Simulation summary

LaAu2Ge2 (lanthanum gold germanide) [I4/mmm] by r2SCAN+rVV10 => cohesive energy E_coh 4.65 eV atom⁻¹
Pt5Se4 [P21/c] by r²SCAN => cohesive energy E_coh 4.64 eV atom⁻¹
CsCuS6 (cesium copper sulfide) [P-1] by r2SCAN+rVV10 => cohesive energy E_coh 3.34 eV atom⁻¹
(NH4)6Sb4(SO4)3F12 [P3] by r²SCAN => cohesive energy E_coh 3.75 eV atom⁻¹
K2Ce(PO4)2 [I41/amd] by r2SCAN+rVV10 => cohesive energy E_coh 5.59 eV atom⁻¹
Ba5(BO3)3F [Pnma] by r²SCAN => cohesive energy E_coh 6.18 eV atom⁻¹
cubic potassium niobate by r2SCAN+rVV10 => cohesive energy E_coh 6.07 eV atom⁻¹
La5Ge3 (lanthanum germanide) [P63/mcm] by r²SCAN => cohesive energy E_coh 4.73 eV atom⁻¹
zirconium triiodide [Pmmn] by r²SCAN => cohesive energy E_coh 3.49 eV atom⁻¹
La5Si3 (lanthanum silicide) [I4/mcm] by r²SCAN => cohesive energy E_coh 4.88 eV atom⁻¹
AlBr3 [P21/c], on the r2SCAN+rVV10 structure by diffusion Monte Carlo => cohesive energy E_coh 3.21 eV atom⁻¹ [observed: cohesive energy = 2.95 eV per atom (heats of formation)]
γ′-trinickel aluminide [Pm-3m] by r²SCAN => cohesive energy E_coh 4.81 eV atom⁻¹ [observed: cohesive energy = 4.62 eV per atom (L1_2)]